{"formula": "Ga2In3Cu3P2S6", "sg": "I-42m", "xc": "r2SCAN+rVV10", "volume [Å³/atom]": 21}
{"formula": "CoNiNa2O4", "sg": "P2/m", "xc": "DFT-r2SCAN", "volume [Å³/atom]": 10}